DFT results

| Compound | Case | Theory | Remark | Activation barrier (from the adsorbed state) [eV] | Transition-state energy (relative to the separated reactants) [eV] | Reverse barrier (from the adsorbed products) [eV] |
|---|---|---|---|---|---|---|
| α-cristobalite SiO₂(101) with a single-silanol surface concentration of 4.9 × 10¹⁴ cm⁻² | reaction O-H* + AlH3(NMe3) → O-AlH2(NMe3)* + H2 (first ligand exchange), 1.63 nm² supercell | r2SCAN+rVV10 | this method missed its lab check on barriers | 0.42 | -0.37 | 1.74 |